First-principles data

DFT (PBEsol) run on Mn5Co in Pmmm, no. 47 finished: atomic volume = 10 Å^3/atom
hybrid DFT (HSE06) run on Y2FeAu in P4/mmm, no. 123, -1.5% biaxial strain parallel to (001) (remark: doubtful) finished: magnetic moment = 0.5 μB/atom
PET-OMat-S+D3(BJ) (machine-learned potential) run on YAgTe2 in P-3m1, no. 164 finished: formation energy = -0.9 eV per atom
mTASK run on Ta2Ir3Co3 in P-6m2, no. 187 finished: calculated E_gap = 0.0 eV
hybrid DFT (HSE06) run on ordered In0.625Al0.375P0.125Sb0.875 in Pmm2, no. 25, lattice parameters set to Ga5Al3PSb7 values finished: calculated E_gap = 0.9 eV
WC run on SrAu2P2 in I4/mmm, no. 139, lattice parameters set to SrNi2P2 values finished: density of electronic states g(E) within roughly 0.2 eV on either side of the Fermi level = 0.350 states/eV per atom
TPSS run on Ba2Pt2Au2BiAsSn2 in Pm, no. 6 finished: calculated E_gap = 0.0 eV
MACE-MPA-0 (machine-learned potential) run on Zr3RhFe2Al3 in P-62m, no. 189 finished: lowest ω_opt(Γ) (< 0 if imaginary) = 92.07 cm^-1
DFT (PBEsol) run on Hf2Sn in P63/mmc, no. 194 finished: lowest ω_opt(Γ) (< 0 if imaginary) = 52.69 cm^-1
DFT (PBEsol) run on β-MoSi2 in P6222, -1% uniaxial strain along [11-20] finished: threshold energy for strong absorption (10 per micrometer) = 1.222 eV, reflectance R at λ = 589 nm = 55.45 %, n at 589 nm = 5.098, imaginary part of the refractive index at 589 nm = 2.930, n at 193 nm = 2.158, imaginary part of the refractive index at 193 nm = 3.681; vs observed: unstrained MoSi2 (C11b, I4/mmm): refractive index 4.781 (single crystal, at 619.9 nm, along c, ellipsometry)
DFT (r2SCAN) run on BaAlCuTe2Se in Cmc21, no. 36 finished: density = 5.576 g cm⁻³, average nearest-neighbour interatomic distance = 2.673 Å, cell length a = 4.104 Å, b-axis lattice constant = 14.25 Å, c-axis length = 11.45 Å, average nearest-neighbor distance at the 6-coordinate Al site = 2.845 Å
rVV10 run on ordered In0.5Al1.5S0.5Te2.5 in Cm, no. 8, at p = 1.5 GPa (remark: doubtful) finished: electron effective mass = 0.24 m0